Within r2SCAN meta-GGA, NaLiTaNbO6 (R3) (remark: doubtful: it includes the strain energy of another functional's geometry) is found to have an E_mix (ref. NaLiNb₂O₆ and NaLiTa₂O₆, both R3) of 2.959 meV/atom. Within MACE-MPA-0 (machine-learned potential), Na₂Li₂TaNb₃O₁₂ (R3, rhombohedral) (remark: doubtful: the cell and its end members may not have kept one structure) is found to have an E_mix (ref. NaLiNb₂O₆ and NaLiTa₂O₆, both R3) of -2.062 meV/atom.